| Compound | Symmetry | Case | Method | Remark | Surface energy [J m-2] |
|---|---|---|---|---|---|
| Mg2Pd5Sn | Pbam | (100) surface | r2SCAN | - | 1.46 |
| ScSnH | Cmcm | (041) surface | r2SCAN | - | 0.39 |
| NdZnPO | R-3m | (0001) surface | r2SCAN | - | 0.52 |
| Sr5Si3(103) | #140 | - | r2SCAN | - | 0.75 |
| half-Heusler ScPdSb(100) | - | - | r2SCAN | may be polar | 1.32 |
| AgMnBr4(11-1) | #14 | - | r²SCAN+rVV10 | - | 0.27 |
| thallium magnesium chloride(101) | #62 | - | r²SCAN+rVV10 | - | 0.35 |
| Ca5Al2Sb6(041) | #55 | - | r²SCAN+rVV10 | - | 0.72 |
| Mn4Fe3Al(31-2) | #8 | - | r2SCAN | - | 1.87 |
| Sr6In2O | Fm-3m | (110) surface | r2SCAN | - | 0.54 |
| Ti3Al | P63/mmc | (30-31) surface | r2SCAN | - | 2.19 |
| Cu6SnGe | Pmm2 | (100) surface | r2SCAN | - | 1.05 |
| Nb2Co12P7(21-31) | #174 | - | r2SCAN | - | 2.11 |
| MgHgCd2Te4(001) | #121 | - | r²SCAN+rVV10 | - | 0.45 |
| B2 LuAu(211) | #221 | - | r2SCAN | - | 1.24 |
| In11Sb3O24(111) | #1 | - | r2SCAN | - | 0.95 |
| Lu4AlN3(10-12) | #194 | - | r2SCAN | - | 1.64 |
| Ni3IrSi4(012) | #11 | no spin | RPBE | - | 1.37 |
| Ag16CdZn7Si8Se32(103) | #82 | - | r2SCAN | - | 0.42 |
| ThFe2SiC | Cmcm | (132) surface | r²SCAN+rVV10 | - | 2.30 |
| Sc16Co24Ir7Pd(100) | #12 | - | r2SCAN | - | 2.07 |
| CrHf15O32(001) | #8 | - | r2SCAN | may be polar | 1.29 |
| NaGeAs | P63mc | (0001) surface | r2SCAN | - | 0.49 |
| YNiZn(21-30) | #189 | no spin | r2SCAN | - | 1.39 |
| PbSb2O6-type calcium metaantimonate(11-22) | - | - | r2SCAN | - | 1.17 |
| TbCoC(110) | #131 | - | r2SCAN | - | 2.21 |
| AgBiPtS2(111) | #36 | - | r2SCAN | - | 0.42 |
| MnMoN2(114) | #57 | - | r2SCAN | - | 2.27 |
| Sn15CH64(-111) | #1 | - | r²SCAN+rVV10 | - | 0.10 |
| Ag16In15AsSe16S16(10-1) | #5 | - | r2SCAN | - | 0.56 |
| tetrarooseveltite (bismuth arsenate) | - | (114)-oriented surface | r²SCAN+rVV10 | - | 0.85 |
| Ag2CdSnTe2Se2(100) | #1 | - | r2SCAN | - | 0.27 |